{"compound": "aluminum tungsten oxide (Al₂WO₅)", "space_group": "P1̄", "method": "r²SCAN", "ρ [g/cm^3]": 6.02, "cohesive energy (E_coh) [eV/atom]": 6.47}
{"compound": "ZnSnO", "space_group": "R3m", "method": "r2SCAN+rVV10", "ρ [g/cm^3]": 6.58, "energy relative to competing phases [meV per atom]": 52, "cohesive energy (E_coh) [eV/atom]": 3.72, "total DOS at the Fermi energy [per eV per atom]": 0.15}
{"compound": "Sc₄Ge₄NO₂F₂₇", "space_group": "P1", "method": "r2SCAN+rVV10", "ρ [g/cm^3]": 3.89, "energy relative to competing phases [meV per atom]": 96, "cohesive energy (E_coh) [eV/atom]": 4.86}
{"compound": "Co₃MoTeO₈", "space_group": "P2₁2₁2", "method": "r2SCAN+U+rVV10", "ρ [g/cm^3]": 5.49, "energy relative to competing phases [meV per atom]": 77}